OsTlOCl4, sheet / r²SCAN+SOC / work function 6.7 eV
Sb3Se4 [R-3m] / rVV10 / formation energy -0.2 eV per atom
Ga7PAs6 [Cm], neutral vacant As site (VAs) (site 4 of 6), 28 atoms per supercell / DFT-r2SCAN / mean outward shift of the defect site's first shell of neighbours -0.204 Å / largest shift of a host atom 0.604 Å
Hf3Ti2S4Se6, sheet / HISS (remark: doubtful) / ionization potential 6.4 eV